isolated Sc⁰–Mo⁰ atom pair, zero of energy at infinitely separated atoms, lowest electronic state obtained
functional: scalar-relativistic PBE0
remark: not checked against measurements
interaction energy (0.25 Å apart): 9239.4 eV
interaction energy (0.3 Å apart): 6136.5 eV
interaction energy (0.35 Å apart): 4179.2 eV
interaction energy (0.4 Å apart): 2891.6 eV
interaction energy (0.45 Å apart): 2073.4 eV
interaction energy (0.5 Å apart): 1527.5 eV

polar orthorhombic (Pca21) Hf0.5Zr0.5O2, (001) film at -1% biaxial strain, one quasi-random Hf16Zr16O64 cell, uniform polarization reversal through the tetragonal structure
functional: DFT (LDA)
remark: not checked against measurements
switching barrier: 58.4 meV per formula unit
spontaneous polarization (half the charge switched along c): 59.4 μC/cm²

gas-phase reaction [ZnCl(NEtMe)]2 → 2 ZnCl(NEtMe)
functional: CCSD(T)//PBE0-D3(BJ)
remark: not checked against measurements
dissociation enthalpy at 298 K: 204.9 kJ/mol

methylated amorphous SiO2 (a model of SiOCH), with 2.8 Si-CH3 and 1.4 OH per nm², reaction benzaldehyde → C7H6O(CH3)* (in which the surface's Si-C bond parts, with what it took from the surface in brackets), 1.45 nm² cell
functional: ωB97M-V//r²SCAN+rVV10
remark: r2SCAN+rVV10 missed its lab check on barriers; a lower, reacted state exists; one patch of a glass that a learned potential made; the slab may have a lower form
activation barrier (from the adsorbed state): 3.17 eV

InAs (F-43m) with Te on 1.56% of the As sites (2.8×10²⁰ cm⁻³), periodic array of neutral dopants, at the undoped r2SCAN+rVV10 lattice, no spin-orbit coupling
functional: TASK on r²SCAN geometries
remark: the same calculation in HSE06 missed its lab check; the sampled k-points may miss some valleys
rise of the absorption edge (undoped host with as many electrons in jellium): 1.221 eV
optical effective mass (undoped host with as many electrons in jellium): 0.255 m_e
unscreened plasma energy (undoped host with as many electrons in jellium): 1.23 eV

Al₇GaN₈ in Cm, Fe on the Al site, alloy with ordered site occupancy, 2a crystallographic site with 4 adjacent nitrogen atoms, 1.90 Å away on average
functional: r²SCAN with HSE06 band edges
remark: such peaks were too low in GaN; this method missed its lab check on levels
emission peak if radiative (hole capture at charge -1): 3.02 eV

wurtzite Al0.67Sc0.33N with Mg on 2.08% of the cation sites and Hf on 2.08% of the cation sites, stress-free, one quasi-random Al30Sc16HfMgN48 cell, uniform polarization reversal through the layered hexagonal structure
functional: r²SCAN+rVV10
remark: this method missed its lab check; real films switch at far lower fields
intrinsic coercive field from the path's steepest slope (forward): 11.0 MV/cm
intrinsic coercive field from the path's steepest slope (backward): 10.3 MV/cm

polar orthorhombic (Pca21) ZrO2 with Y on 6.25% of the cation sites and F on 3.12% of the anion sites, stress-free, one quasi-random Zr30Y2O62F2 cell, single domain, axis 1 the long one and 3 along the polarization as counted from fluorite
functional: DFT (LDA)
remark: not checked against measurements
elastic constant C11: 388 GPa
elastic constant C22: 383 GPa
elastic constant C33: 367 GPa
elastic constant C23: 133 GPa
elastic constant C13: 127 GPa
elastic constant C12: 162 GPa

gaseous ZrCl(NH2)3⁺, doublet, cation of: triamidochlorozirconium
functional: ωB97X-D3(BJ)
Zr-Cl distance: 2.316 Å
shortest Zr-N distance (center to ligand): 1.985 Å
longest Zr-N distance (center to ligand): 2.263 Å
smallest Cl-Zr-N angle: 102 degrees
largest Cl-Zr-N angle: 119 degrees
smallest N-Zr-N angle: 95 degrees

CH₃CH* + O* → CH₃C* + OH* step on the (111) surface of Rh
functional: r²SCAN+rVV10//rev-vdW-DF2
remark: not checked against measurements; the slab's lower magnetic state isn't used
reaction energy (each species adsorbed separately): -0.56 eV

zircon-type HfSiO₄, O vacancy, charge -1, spin 1/2, about Cs symmetry, nucleus: Hf with 7 O at 2.14 to 2.76 Å, with the most spin
functional: DFT-HSE06
remark: this charge is never the stable one
net spin on the atom (in its Voronoi cell): 0.390 electrons
net s spin on the atom (in its PAW sphere): 0.002 electrons
net p spin on the atom (in its PAW sphere): 0.003 electrons
net d spin on the atom (in its PAW sphere): 0.323 electrons

cyclo[CH(CH₂CH₃)CH₂CH₂CH₂CH₂](ads) → cyclo[C(CH₂CH₃)CH₂CH₂CH₂CH₂](ads) + H(ads) on the mixed Ru/Si-terminated (110) surface of CsCl-structured RuSi
functional: harmonic transition-state theory on RPBE//rev-vdW-DF2
remark: the reactant is unbound in this method, so this means little
log10 of the forward rate constant in s⁻¹ (200 °C): -5.5
log10 of the forward rate constant in s⁻¹ (300 °C): -2.4
log10 of the forward rate constant in s⁻¹ (400 °C): -0.2

baddeleyite-type HfO₂, S on the O site, charge -1, spin 1/2, on the O site with 3 Hf at a mean 2.08 Å, about C1 symmetry, nucleus: S with 3 Hf at 2.37 to 2.52 Å and 2 O at 2.66 to 2.70 Å, part of the defect, 2.39 Å from the atom with the most spin
functional: DD-PBE0 on HSE06 geometries
remark: the isotropic part lacks core polarization
isotropic ³³S hyperfine coupling a: -3.54 MHz
axial ³³S hyperfine coupling b (A∥ = a + 2b): -0.20 MHz

gaseous Pt(OAc), name: (acetato)platinum
functional: ωB97M-V//ωB97X-D3(BJ)
remark: not checked against measurements
adiabatic ionization energy: 8.07 eV
vertical electron affinity: 1.33 eV
adiabatic electron affinity (the anion is rearranged): 1.93 eV

α-Al₂O₃ (0001) (hydroxylated, bridging OH: 15.3 nm⁻²), Al atom (in C3H7AlO; bonded to O, and to 3 O of the surface) of the adsorbed product of the step O-H* + O-AlMe(OiPr)* → (O)2Al(OiPr)* + CH4 (earlier: AlMe2(OiPr) monomer binds at O-H and loses Me as CH4), adsorption density 0.73 nm⁻²
functional: r²SCAN ΔSCF on r²SCAN+rVV10 geometries
remark: its lab check passed, but had no case like this; its calibration, in a metal, may not carry over; the product may have lower forms
core-level Al 2p3/2 binding energy (from the vacuum level of the adsorbate-free surface, calibrated to one measured line): 77.65 eV

h-BN in P6₃/mmc, Ir on the B site, μi = μi(pure element) for every species
functional: DFT-HSE06
remark: a hybrid suits this metal reservoir poorly; not checked against measurements
formation energy with Fermi level in mid gap: 8.37 eV
most stable charge with Fermi level in mid gap: 0.00 e
formation energy with Fermi level at valence band top (charge +2): 6.56 eV
formation energy with Fermi level at valence band top (charge +1): 6.82 eV
formation energy with Fermi level at valence band top (charge 0): 8.37 eV
formation energy with Fermi level at valence band top (charge -1): 12.17 eV